[r²SCAN+rVV10] amorphous HfO₂ with 6.7 F/nm², ligand transfer F* + BBr3 → Br* + BFBr2, which hands Br to a top Hf atom (originally bonded to 5 F and 1 O), 1.19 nm² cell (remark: this method missed its lab check on barriers; no saddle was found; one patch of a glass that a learned potential made; the surface is metastable, as it has a lower form): activation energy from the adsorbed state = 0.87 eV
[ωB97M-V//r²SCAN+rVV10] α-cristobalite SiO2(101) with 4.9 single silanols per nm², reaction O-Cu(acac)* + H2O → O-Cu(OH)* + Hacac (co-reactant's ligand exchange; following O-H* + Cu(acac)2 → O-Cu(acac)* + Hacac; the grafted Cu is bonded to one O of the surface), 1.63 nm² cell (remark: r2SCAN+rVV10 missed its lab check on barriers; a higher saddle may lie on the way; the saddle may be that of another motion): activation energy from the adsorbed state = 1.25 eV, ETS − E(separated reactants) = 0.30 eV, reverse barrier from the adsorbed products = 0.07 eV, Ea,overall incl. desorption (largest energy increase from any state to a later one) = 2.00 eV